First-principles data

* Na2Sn2Se3 (I213): r2SCAN+rVV10 E_f -0.80 eV per atom
* La12Co6Tl (Im-3): r²SCAN E_f -0.07 eV per atom
* HfTi2C3 (Immm): r²SCAN E_f -0.97 eV per atom
* Ba2(NO3)(OH)3 (P-62m): rev-vdW-DF2 E_f -1.65 eV per atom
* NaPtPb2 (Cmcm): r2SCAN-L E_f -0.32 eV per atom
* YZr4O9 (P1): r²SCAN E_f -3.64 eV per atom
* Li2HgSnTe4 (I-42m): r²SCAN E_f -0.58 eV per atom
* FeCrO3 (R-3): r²SCAN E_f -2.05 eV per atom
* MnSc2Se2S2 (Imma): r²SCAN E_f -1.78 eV per atom
* Tm2Ni3In5 (Cmc21): r²SCAN E_f -0.43 eV per atom
* MgPd8Sn2 (Immm): r²SCAN E_f -0.49 eV per atom
* Pd5P (C2/m): r²SCAN E_f -0.34 eV per atom